Simulation summary

We ran HSE on SrNi2Cd (R-3m) and found that its calculated band gap is 0.0 eV.
We ran HSE on cubic aluminium phosphide and found that its calculated band gap is 2.3 eV. In experiments on it, the band gap is 2.45 eV (300 K).
We ran HISS+SOC on HfTaIn4 (P4/mmm) (+2% biaxial strain in the (001) plane, other dimensions held) and found that its calculated band gap is 0.0 eV.
We ran PBEsol+DMFT on NiAl5 (C2/m) and found that its calculated band gap is 0.0 eV.
We ran vdW-DF2 on Rh5Ni (P4/mmm) and found that its calculated band gap is 0.0 eV.
When Ba2AlTaO6 (Fm-3m) is calculated with WC, the calculated band gap is 3.7 eV.
When Sc9Hf2Zr (Immm) (-1.5% uniaxial strain along [010]) is calculated with HSEsol, the calculated band gap is 0.0 eV.
We ran optB88-vdW on CaMg5As4 (P-3m1) (-3% (10-10) biaxial strain) and found that its calculated band gap is 0.9 eV.